| Compound | Case | Functional | Remark | log10 of the pseudo-first-order rate constant in s⁻¹ at 100 Pa of co-reactant and 200 °C | log10 of the pseudo-first-order rate constant in s⁻¹ at 100 Pa of co-reactant and 400 °C |
|---|---|---|---|---|---|
| gas-phase reaction Rh(iPr-amd)(CO)2 + H2 → RhH(CO)2 + HiPr-amd | iPr-amd: N,N'-diisopropylacetamidinato | transition-state theory on r²SCAN-D4//PBE0-D3(BJ) | not checked against measurements; the saddle lies below the separated products; oxidative addition wasn't searched | -4.8 | -2.2 |